DFT results

| Compound | Symmetry | Case | Theory | Result |
|---|---|---|---|---|
| cobalt zinc germanide (Co2ZnGe2) | P-3m1, #164 | - | PBEsol+DMFT | largest persistent d-electron local moment in the paramagnet 0.154 μB; highest instantaneous on-site magnetic moment of the d electrons 1.337 μB; effective mass enhancement 1.353 |
| 2H-MoTe2 | - | -3% (0001) biaxial strain, out-of-plane dimension fixed | PBEsol+DMFT | largest persistent d-electron local moment in the paramagnet 0.000 μB; highest instantaneous on-site magnetic moment of the d electrons 1.772 μB |
| NbAg2 intermetallic | P6/mmm, #191 | 12 GPa | PBEsol+DMFT | largest persistent d-electron local moment in the paramagnet 0.119 μB; highest instantaneous on-site magnetic moment of the d electrons 1.782 μB; effective mass enhancement 1.131 |
| LaScNi2Al2 intermetallic | P-3m1, #164 | - | PBEsol+DMFT | largest persistent d-electron local moment in the paramagnet 0.061 μB; highest instantaneous on-site magnetic moment of the d electrons 1.012 μB; effective mass enhancement 1.097 |
| magnesium nickel silicide (Mg2NiSi) | P63/mmc, #194 | - | PBEsol+DMFT | largest persistent d-electron local moment in the paramagnet 0.034 μB; highest instantaneous on-site magnetic moment of the d electrons 0.913 μB; effective mass enhancement 1.075 |
| HfNb3CN3 | P3m1 | on the lattice of HfZr3CN3 | PBEsol+DMFT | largest persistent d-electron local moment in the paramagnet 0.089 μB; highest instantaneous on-site magnetic moment of the d electrons 1.634 μB; effective mass enhancement 1.064 |
| zirconium titanium niobium nitride (ZrTiNb2N4) | Pmm2, #25 | - | PBEsol+DMFT | largest persistent d-electron local moment in the paramagnet 0.094 μB; highest instantaneous on-site magnetic moment of the d electrons 1.579 μB; effective mass enhancement 1.110 |
| TiNbAl4 intermetallic | Amm2, #38 | - | PBEsol+DMFT | largest persistent d-electron local moment in the paramagnet 0.098 μB; highest instantaneous on-site magnetic moment of the d electrons 1.723 μB; effective mass enhancement 1.113 |
| YCo2SiAs | I4mm, #107 | - | PBEsol+DMFT | largest persistent d-electron local moment in the paramagnet 0.347 μB; highest instantaneous on-site magnetic moment of the d electrons 1.395 μB; effective mass enhancement 1.613 |
| TaMn2Ga intermetallic | P4/mmm, #123 | - | PBEsol+DMFT | largest persistent d-electron local moment in the paramagnet 1.236 μB; highest instantaneous on-site magnetic moment of the d electrons 2.262 μB; effective mass enhancement 2.690 |
| hafnium nickel silicide (HfNi2Si2) | I4/mmm, #139 | 5 GPa | PBEsol+DMFT | largest persistent d-electron local moment in the paramagnet 0.054 μB; highest instantaneous on-site magnetic moment of the d electrons 0.959 μB; effective mass enhancement 1.130 |
| calcium ruthenium phosphide (CaRu2P2) | I4/mmm, #139 | in the CaCo2P2 lattice | PBEsol+DMFT | largest persistent d-electron local moment in the paramagnet 0.050 μB; highest instantaneous on-site magnetic moment of the d electrons 1.392 μB; effective mass enhancement 1.072 |
| Fe2Mn2Al intermetallic | R-3m, #166 | - | PBEsol+DMFT | largest persistent d-electron local moment in the paramagnet 2.897 μB; highest instantaneous on-site magnetic moment of the d electrons 3.241 μB |
| La2YTi intermetallic | Pmmm, #47 | in the La2YSc lattice | PBEsol+DMFT | largest persistent d-electron local moment in the paramagnet 0.710 μB; highest instantaneous on-site magnetic moment of the d electrons 1.790 μB; effective mass enhancement 1.265 |
| scandium cobalt carbide (ScCoC2) | Amm2, #38 | - | PBEsol+DMFT | largest persistent d-electron local moment in the paramagnet 0.140 μB; highest instantaneous on-site magnetic moment of the d electrons 1.418 μB; effective mass enhancement 1.260 |
| ruthenium germanide (Ru5Ge) | P2/m, #10 | - | PBEsol+DMFT | largest persistent d-electron local moment in the paramagnet 0.241 μB; highest instantaneous on-site magnetic moment of the d electrons 1.581 μB; effective mass enhancement 1.232 |
| CrFeCoSn intermetallic | F-43m, #216 | - | PBEsol+DMFT | largest persistent d-electron local moment in the paramagnet 3.300 μB; highest instantaneous on-site magnetic moment of the d electrons 3.601 μB |
| TiTeH2 | R-3m, #166 | in the HfTeH2 lattice | PBEsol+DMFT | largest persistent d-electron local moment in the paramagnet 0.079 μB; highest instantaneous on-site magnetic moment of the d electrons 1.571 μB; effective mass enhancement 1.142 |
| RhZn2Ga intermetallic | P63/mmc, #194 | - | PBEsol+DMFT | largest persistent d-electron local moment in the paramagnet 0.034 μB; highest instantaneous on-site magnetic moment of the d electrons 1.061 μB; effective mass enhancement 1.034 |
| TaRhRu intermetallic | P63/mmc, #194 | - | PBEsol+DMFT | largest persistent d-electron local moment in the paramagnet 0.048 μB; highest instantaneous on-site magnetic moment of the d electrons 1.477 μB; effective mass enhancement 1.126 |
| chromium tantalum fluoride (CrTaF6) | Fm-3m, #225 | - | PBEsol+DMFT | largest persistent d-electron local moment in the paramagnet 4.904 μB; highest instantaneous on-site magnetic moment of the d electrons 4.914 μB |
| yttrium ruthenium phosphide (Y2RuP) | Amm2, #38 | - | PBEsol+DMFT | largest persistent d-electron local moment in the paramagnet 0.062 μB; highest instantaneous on-site magnetic moment of the d electrons 1.467 μB; effective mass enhancement 1.064 |
| delafossite CuAlO2 | R-3m, #166 | (11-20) plane strained biaxially by -2% | PBEsol+DMFT | largest persistent d-electron local moment in the paramagnet 0.005 μB; highest instantaneous on-site magnetic moment of the d electrons 0.377 μB |
| NiPd2Cu3P6 | R-3 | - | PBEsol+DMFT | largest persistent d-electron local moment in the paramagnet 0.029 μB; highest instantaneous on-site magnetic moment of the d electrons 1.021 μB; effective mass enhancement 1.028 |
| FePd2Cu intermetallic | P4/mmm, #123 | +1.5% [001] uniaxial strain | PBEsol+DMFT | largest persistent d-electron local moment in the paramagnet 2.871 μB; highest instantaneous on-site magnetic moment of the d electrons 2.998 μB |
| Y3Ru2Ag intermetallic | P4/mmm, #123 | - | PBEsol+DMFT | largest persistent d-electron local moment in the paramagnet 0.047 μB; highest instantaneous on-site magnetic moment of the d electrons 1.451 μB; effective mass enhancement 1.072 |
| Ag2Ni2AsP | P4mm, #99 | in the Rh2Ni2AsP lattice | PBEsol+DMFT | largest persistent d-electron local moment in the paramagnet 0.064 μB; highest instantaneous on-site magnetic moment of the d electrons 0.970 μB; effective mass enhancement 1.142 |
| Nb2TaMo3 intermetallic | Cmm2, #35 | - | PBEsol+DMFT | largest persistent d-electron local moment in the paramagnet 0.099 μB; highest instantaneous on-site magnetic moment of the d electrons 1.757 μB; effective mass enhancement 1.083 |
| Ni5Si | Cmmm | - | PBEsol+DMFT | largest persistent d-electron local moment in the paramagnet 0.155 μB; highest instantaneous on-site magnetic moment of the d electrons 1.017 μB; effective mass enhancement 1.671 |
| sodium rhodium selenide (NaRhSe2) | P-3m1, #164 | - | PBEsol+DMFT | largest persistent d-electron local moment in the paramagnet 0.042 μB; highest instantaneous on-site magnetic moment of the d electrons 1.166 μB |
| 1T-VSe2 | P-3m1 | - | PBEsol+DMFT | largest persistent d-electron local moment in the paramagnet 0.615 μB; highest instantaneous on-site magnetic moment of the d electrons 1.928 μB; effective mass enhancement 1.609 |
| TiFe2In intermetallic | Fm-3m, #225 | - | PBEsol+DMFT | largest persistent d-electron local moment in the paramagnet 0.561 μB; highest instantaneous on-site magnetic moment of the d electrons 1.829 μB; effective mass enhancement 1.696 |